DFT results

Formula, Space group, System, Theory, Remark, Result
Al₃Li, Pm-3m, "point defect Alᵢ, after kicking one lithium atom out of its site", r²SCAN + dilute-defect thermodynamics, not checked against measurements, effective formation energy at low temperature (stoichiometric crystal) 2.36 eV
reaction SiH₂(AsH₃)(g) + e⁻ → SiH₂⁺(g) + AsH₃(g) + 2e⁻, -, -, r²SCAN-D4//ωB97X-D3(BJ), not checked against measurements, thermochemical threshold energy at 0 K 9.84 eV
the gas-phase reaction MoCl2(OiPr)3 → MoCl(OiPr)3 + Cl, -, -, PBE0-D3(BJ), -, Mo-Cl distance to the leaving ligand in the reactant 2.404 Å; total Wiberg-Mayer bond order to the leaving ligand 0.61; relaxed force constant of the bond that breaks 137 N/m; Bader charge on the leaving ligand in the reactant -0.61 e; electronic dissociation energy to unrelaxed fragments 409 kJ/mol
H interstitial in an amorphous In-Ga mixed oxide (In:Ga = 1:1 by moles of metal), -, "sample #1, 180 atoms", r²SCAN, a learned potential made the glass; not checked against measurements; the RPA puts such levels lower in energy, "transition level below conduction band (+1/-1, between each charge's most stable site, counting only the hydride at -1) -1.14 eV; transition level below conduction band (+1/-1, between each charge's most stable site) -0.90 eV"
Mo(OH)Cl4 adsorbed on Si-terminated tetragonal MoSi2(112), -, -, rev-vdW-DF2, -, O-H bond length within the adsorbate 0.98 Å
cuprous oxide, Pn-3m, "point defect H(O), best-case growth conditions for incorporation, μ_H = -0.78 eV and μ_O = -1.57 eV with the elemental standard states as zero", r²SCAN with HSE06 band edges, not checked against measurements, formation energy with Fermi level at valence band top (charge +1) 1.01 eV; formation energy with Fermi level at valence band top (charge 0) 2.15 eV; formation energy with Fermi level at valence band top (charge -1) 3.80 eV; formation energy with Fermi level in mid gap 2.03 eV
o-HfO₂ (Pbcn), -, "epitaxially strained to the (011) plane of the polar phase at +3% biaxial strain, in its own lowest-energy orientation", r²SCAN+rVV10, -, effective coordination number of Hf 5.9; mean bond length of Hf 2.084 Å; effective coordination number of O 2.9; mean bond length of O 2.084 Å
wurtzite GaN, P63mc, "interstitial W, charge +3, spin 1/2, about Cs symmetry, nucleus: Ga with 4 N at 1.86 to 2.12 Å and 1 Ga at 2.48 Å, 3.29 Å from the atom with the most spin, mean of 2 alike", HSE06, the isotropic part lacks core polarization, isotropic ⁶⁹Ga hyperfine coupling a 78.1 MHz; axial ⁶⁹Ga hyperfine coupling b (A∥ = a + 2b) 3.51 MHz
reaction Rh(CH2CHCH2)(CO)2(g) + 2 H2O(g) → Rh(s) + 2 CO2(g) + 3/2 C2H2(g) + 3 H2(g), -, -, ωB97M(2) with measured sublimation enthalpies, the same calculation in ωB97M-V missed its lab check, reaction enthalpy at 298 K 2.75 eV
"In-Ga-Zn oxide (amorphous, 1:1:2 metal atomic ratio)", -, "Zn atom (bonded to 4 O at 1.91 to 2.06 Å), melt-quench model no. 4, without defects", r²SCAN with semicore states, such values missed their lab check; a learned potential made the glass, quadrupole coupling C_Q of ⁶⁷Zn 15.3 MHz
amorphous InGaZnO₄ with a low mass density of 5.24 g cm⁻³, -, "Ga atom (bonded to 4 O; 3.03 Å from the defect) at interstitial H (charge -1; as a hydroxyl; nearest metals Zn at 2.6 Å, In at 2.7 Å, In at 2.7 Å, Ga at 3.0 Å and Ga at 3.3 Å)", r²SCAN, "not checked against measurements; a learned potential made the glass; metals trap two of the electrons, and in HSE06 such forms are almost never as stable as charge +1; includes a lasting rearrangement of the glass; without the cell's charged background, about 0.2 eV higher per unit of positive charge; with the core hole its sign may differ", initial-state Ga 1s binding-energy shift (relative to its element's mean in the defect-free film) 0.22 eV; initial-state Ga 1s binding-energy shift (relative to the same atom without the defect) 0.17 eV
gaseous Sb(CF3), -, name: (trifluoromethyl)antimony, ωB97X-D3(BJ), -, Sb-C distance 2.205 Å
"amorphous Si₃N₄, surface groups: 4.3 NH₂/nm² + 4.3 NH/nm²", -, "reaction N-H* + AsH3 → N-AsH2* + H2, slab cell with a surface area of 1.16 nm²", ωB97M-V//r²SCAN+rVV10, r2SCAN+rVV10 missed its lab check on barriers; its edge-sharing tetrahedra may be unusually reactive; one patch of a glass that a learned potential made; the saddle covers only part of the step; the slab has a lower form, activation barrier (from the adsorbed state) 2.50 eV; transition-state energy (relative to the separated reactants) 2.08 eV
bare Mo(110), -, "reaction [C5H4N]* + Ru(tmm)(CO)3 → [C5H4N]Ru(tmm)(CO)2* + CO (Ru(tmm)(CO)3 = tricarbonyl(trimethylenemethane)ruthenium) at a full inhibitor layer of pyridine (bound by pyridine → C5H4N* + ½ H2; 4.6 per nm²), 1.54 nm² cell, gas at 10 Pa", transition-state theory on optB88-vdW//r²SCAN+rVV10, "not checked against measurements; from a constrained structure, not a true saddle; with estimated vibrations", log10 of the rate constant of the reaction from the adsorbed state in s⁻¹ (250 °C) -34.4
the reaction H2* → 2 H* on Ru(0001) precovered with 2.5 (Cp) per nm², -, 1.59 nm² cell, optB88-vdW//rev-vdW-DF2, not checked against measurements; an adsorbed state may be short-lived, reaction energy (each species adsorbed separately) -0.99 eV
gas-phase reaction Y(acac)3 → Y(acac)2 + acac, -, acac: acetylacetonato, PBE0-D3(BJ), -, Y-O distance to the leaving ligand in the reactant 2.243 Å; total Wiberg-Mayer bond order to the leaving ligand 0.87; Bader charge on the leaving ligand in the reactant -0.78 e; electronic dissociation energy to unrelaxed fragments 619 kJ/mol